First-principles data

Within r2SCAN+rVV10, a Si dangling bond (backed by three O) near the interface of SiO2 on Si0.75Ge0.25(001) strained to Si (3.6 Å into the amorphous SiO2 from interface 2, total charge 0, reaction: Si-H + HF → Si-F + H2) (remark: one path at one site in one model; not checked against measurements) is found to have a forward reaction barrier of 1.61 eV.
Within r2SCAN+rVV10, the reaction HfCp2Cl2 → Hf(C5H5)2Cl* + Cl* (HfCp2Cl2 = dichlorobis(cyclopentadienyl)hafnium) at a full inhibitor layer of acetic acid (bound by AcOH → C2H3O2* + ½ H2; 6.7 per nm²), less one molecule per cell, on pristine Cu(111) (1.48 nm² cell) (remark: the inhibitors move aside, over an unknown barrier) is found to have a Bader charge of the reacting Cu atom at the transition state of 0.18 e, a Bader charge of the reacting Hf atom at the transition state of 2.05 e and a Bader charge of the reacting Cl atom at the transition state of -0.62 e.
Within HSE06-D3//r2SCAN+rVV10, InMe3 adsorbed on bare monoclinic ZrO2(-111) (coverage 0.75 per nm², intact) (remark: not checked against measurements) is found to have an adsorbate binding energy E$_b$ (more negative = stronger binding) of -1.62 eV.
Within transition-state theory on r2SCAN+rVV10, the reaction Ru(dmbd)(CO)3 → Ru(dmbd)(CO)2* + CO* (Ru(dmbd)(CO)3 = tricarbonyl(2,3-dimethylbutadiene)ruthenium) at a full inhibitor layer of butanal (bound by butanal → C4H7O* + ½ H2; 5.6 per nm²), less one molecule per cell, on pristine TiN(100) (1.78 nm² cell, gas at 10 Pa) (remark: not checked against measurements; a higher saddle may lie on the way; a spectator ligand has slipped on or left its metal; a structure isn't fully relaxed; from a constrained structure, not a true saddle; its electronic state is in doubt; the product can fall back, so it assumes a further step that takes 1 s; with estimated vibrations) is found to have a log10 of the net rate per site in s⁻¹ at 150 °C, ignoring competing reactions of -30.2, a log10 of the net rate per site in s⁻¹ at 250 °C, ignoring competing reactions of -27.5 and a log10 of the net rate per site in s⁻¹ at 350 °C, ignoring competing reactions of -25.7.
the gas-phase dissociation SnH(OH)3 → Sn(OH)3 + H was studied in ωB97M-V//ωB97X-D3(BJ) (remark: not checked against measurements), where its BDE at 0 K equals 3.04 eV.
Within rev-vdW-DF2, the SiI$_2$CH$_3$* → SiICH$_3$* + I* step on the Si-terminated PtSi(011) slab (axes b < a < c) (remark: this method missed its lab check; no saddle, as the path falls straight to the products) is found to have a ΔE$_{max}$ of the proposed path vs. adsorbed reactant of 0.16 eV.
Within transition-state theory on ωB97M-V//PBE0-D3(BJ), the gas-phase reaction RuHF2 → RuF + HF (remark: not checked against measurements; the saddle lies below the separated products; spin-orbit coupling is treated only roughly) is found to have a log10 k∞ (s⁻¹) at 200 °C of -2.8, a log10 k∞ (s⁻¹) at 300 °C of 0.3 and a log10 k∞ (s⁻¹) at 400 °C of 2.3.
Within transition-state theory on r2SCAN+rVV10, tricarbonyl(trimethylenemethane)ruthenium adsorbed on a full inhibitor layer of methanesulfonic acid (bound by MeSO3H + OH* → CH3SO3* + H2O; 3.4 per nm²) on non-crystalline SiO$_2$ with 4.1 surface OH groups per square nanometer (1.45 nm² cell) (remark: not checked against measurements; one patch of a glass that a learned potential made; the slab has a lower form; with estimated vibrations) is found to have a molecular desorption activation energy from the local Arrhenius slope at 250 °C of 0.56 eV, a log10 of the prefactor of molecular desorption in s⁻¹ at 250 °C of 17.6, a base-10 logarithm of the rate constant for desorption of the intact molecule in s⁻¹ at 150 °C of 10.9, a base-10 logarithm of the rate constant for desorption of the intact molecule in s⁻¹ at 250 °C of 12.2 and a base-10 logarithm of the rate constant for desorption of the intact molecule in s⁻¹ at 350 °C of 13.0.
A Cl atom (bonded to 3 Pt of the surface; one of 2 alike) of the adsorbed product of the step MoO2Cl* → MoO2* + Cl* (earlier: MoO2Cl2 dissociates at its bond to Cl) on bare Pt(111) surface (coverage 0.94 per nm²) was studied in PBEsol ΔSCF on r2SCAN+rVV10 geometries (remark: its lab check passed, but had no case like this; the program warned about the relaxation's electronic state; the product may have lower forms), where its Cl 2p3/2 binding energy (referenced to the Fermi level, calibrated to one measured line) equals 198.48 eV.
Within HSE06 on r2SCAN+rVV10 geometries, a free-standing HfO$_2$ slab (parent phase: tetragonal P42/nmc, orientation: (110), cation layers: 6) (indexed on a 3.6 × 3.6 × 5.2 Å cell, at -3% biaxial strain, bare) (remark: this method missed its lab check; it may have no barrier to the lower form; only metastable; the k-mesh can miss a band edge) is found to have an IP (bulk VBM, average of both sides) of 9.19 eV.
An In atom (neighbours O at 2.05, 2.10, 2.13, 2.13 and 2.25 Å; nearest metal Ga at 2.86 Å; 2.65 Å from the defect) at interstitial H (charge +1; as a hydroxyl; nearest metals In at 2.5 Å, In at 2.6 Å, In at 2.7 Å, Zn at 2.9 Å and Ga at 3.2 Å) in amorphous InGaZnO$_4$ with a low mass density of 4.75 g cm⁻³ was studied in r2SCAN meta-GGA (remark: not checked against measurements; a learned potential made the glass; without the cell's charged background, about 0.2 eV higher per unit of positive charge; with the core hole its sign may differ), where its In 1s BE shift (initial state only) vs. mean In BE of the defect-free film equals 0.68 eV and its initial-state ΔBE(In 1s) vs. the same atom without the defect equals 0.64 eV.
Within ωB97M-V//r2SCAN+rVV10, N2O adsorbed on Si(111), with one H on each top Si atom (coverage 0.87 per nm², reacted: split into N2 (unbound) and O (on Si), 1 N-O bond opened) (remark: not checked against measurements; other products may be lower) is found to have a reactive adsorption energy relative to the gas-phase molecule (negative = exothermic) of -4.39 eV.
Within rev-vdW-DF2, the reaction CHCHO* → C2H2* + O* on Ru(0001) (remark: this method missed its lab check) is found to have an E$_{TS}$ − E$_{IS}$, with the adsorbed reactant as initial state of 0.98 eV.
Within r2SCAN+rVV10 on rescaled r2SCAN geometries, the V_Ti–H complex in Ti$_2$AlN (space group P6$_3$/mmc, No. 194) (remark: not checked against measurements) is found to have a log10 of the vacancy concentration per host atom required to trap 50% of the H at 100 °C of -5.5, a log10 of the vacancy concentration per host atom required to trap 50% of the H at 400 °C of -3.2 and a log10 of the vacancy concentration per host atom required to trap 50% of the H at 800 °C of -2.1.
D513 Cu2Al3(11-20) with a flat, clean surface (primitive surface cell) was studied in r2SCAN meta-GGA, where its top-layer relaxation (negative inward) equals 1.3 %.
a supported Au_2 cluster on bare α-Al$_2$O$_3$(0001) (lowest form found, unreacted with the surface) was studied in HSE06+D3(BJ)//r2SCAN+rVV10 (remark: the same calculation in r2SCAN+rVV10 missed its lab check; the flat form isn't level), where its island binding energy per atom with respect to well-separated adatoms (> 0 if bound) equals 1.18 eV, its energy to remove one atom from the cluster as an isolated adatom equals 2.35 eV and its E$_{bind}$ per atom, free-atom reference (positive = stable) equals 2.14 eV.
Within RPBE//r2SCAN+rVV10, the reaction 1/2 O2(g) → O(surface) on 4H-SiC(0001), with one H on each top Si atom, after adsorbing 12.2 O per nm² (0.98 nm² cell) (remark: r2SCAN+rVV10 missed its lab check on metals; a rebuilt layer, which a real surface needn't reach; on the hexagonally stacked one of this polytype's two terraces) is found to have a mean reaction energy between zero coverage and this coverage of -3.80 eV and an average reaction energy from 6.1 per nm² to this coverage of -4.31 eV.
GaEt3 adsorbed on bare β-Ga2O3(010) (coverage 0.73 per nm², intact) was studied in r2SCAN+rVV10 (remark: the surface is metastable, as it has a lower form; at best metastable, as a reacted form is lower in r2SCAN+rVV10), where its net Bader charge of the adsorbate equals 0.16 e and its shift in the local vacuum level above the surface upon adsorption equals -0.63 eV.
Within rev-vdW-DF2, Zn substituting for Ga in free-standing monolayer GaTe (remark: such values missed their lab check) is found to have a (0/+1) CTL above the VBM of -0.13 eV, a (0/+1) CTL below the CBM of 1.58 eV, a (+1/0) transition level referenced to vacuum of -5.63 eV, a (−1/0) CTL above the VBM of 0.59 eV, a (−1/0) CTL below the CBM of 0.86 eV and a (0/-1) transition level referenced to vacuum of -4.91 eV.
Within ωB97X-D3(BJ), the gas-phase reaction MoO2Br2 + Si(NH2)3 → MoO2Br + SiBr(NH2)3 (second reactant: a molecular model of a K centre, which is a threefold Si with an unpaired electron; surface modeled: silicon nitride) is found to have a reacting Mo-Br bond length in reactant 1 of 2.38 Å, a MBO(Mo–Br) for the reacting bond in the first reactant of 1.03 and a Mo Hirshfeld charge (first reactant) of 0.83 e.
Within PBEsol on r2SCAN geometries, Ge_Al at the (10-10) IDB* inversion domain boundary in AlN (space group P6$_3$mc, No. 186) (charge +1) (remark: not checked against measurements) is found to have a ΔE$_{seg}$ (site adjacent to the fault plane, nearest position, negative = segregation favored) of 0.103 eV and a segregation energy at the lowest-energy site near the fault (negative = bound) of -0.016 eV.
Within r2SCAN with HSE06 band edges, interstitial N in cubic Y$_2$O$_3$ (remark: a lower state may be missing; the guest may have taken a host atom's site; the host's gap may be too narrow) is found to have a (−3/−1) CTL above the VBM of 3.47 eV and a (−3/−1) CTL below the CBM of 2.18 eV.
Within r2SCAN-D4//ωB97X-D3(BJ), gaseous WClBr2 (name: dibromochlorotungsten) (remark: not checked against measurements; a ground state's spin is unsure) is found to have an adiabatic ionization energy (AIE) of 7.87 eV.
the gas-phase reaction Rh(MeCp)(C4H6) → Rh(MeCp) + butadiene (C4H6: butadiene) was studied in a collision-limit estimate on ωB97M(2)//PBE0-D3(BJ) (remark: not checked against measurements), where its upper-bound log10 k(p→∞) at 200 °C, with k in s⁻¹ equals -20.0, its upper-bound log10 k(p→∞) at 300 °C, with k in s⁻¹ equals -12.9 and its upper-bound log10 k(p→∞) at 400 °C, with k in s⁻¹ equals -7.9.